| Formula | Space group | Case | Theory | Remark | Result |
|---|---|---|---|---|---|
| Pt₅ZnAs (platinum zinc arsenide) | P4/mmm, no. 123 | r2SCAN-relaxed structure | PBEsol + Boltzmann transport with a constant relaxation time | the same calculation in r2SCAN missed its lab check on Hall coefficients for a constant mean free path | initial slope dρ_H/dB of the ordinary Hall resistivity for B ∥ a at 295 K (negative if electron-like) 4.20 ×10⁻¹⁰ m³/C; ordinary part of the weak-field Hall coefficient at 295 K for H//c (RH < 0 if electron-like) 3.21 ×10⁻¹⁰ m³/C; low-field ordinary Hall constant at 295 K, averaged over field directions (positive if hole-like) 3.87 ×10⁻¹⁰ m³/C |
| Heusler MgNi₂In | Fm-3m, no. 225 | r2SCAN-relaxed structure | r²SCAN + SOC | - | ballistic-limit conductance per cross-sectional area, current crossing the (001) plane 0.953 ×10¹⁵ S/m²; ballistic-limit conductance per cross-sectional area, current crossing the (110) plane 0.976 ×10¹⁵ S/m²; ballistic-limit conductance per cross-sectional area, current crossing the (111) plane 1.02 ×10¹⁵ S/m² |
| ZrN (zirconium(III) nitride) | Fm-3m, no. 225 | under [100] uniaxial tensile stress | r2SCAN | past the first instability in r2SCAN | volume change at 10% tensile strain 6.9 %; volume change at 12.5% tensile strain 8.6 %; volume change at 15% tensile strain 10.2 % |
| C at the Σ9 symmetric tilt GB in fcc Rh with boundary plane (221) and tilt axis [1-10] | - | interstitial impurity, 4.62 impurity atoms per nm² | PBEsol + Landauer transport | the same calculation in r2SCAN missed its lab check on pure metals' clean boundaries; may not be converged | excess specific resistance relative to the clean boundary 0.133 fΩ m²; resistance-area product 0.540 fΩ m²; average electron reflection coefficient 54.8 %; G/A (Landauer) 1.014 ×10¹⁵ S/m² |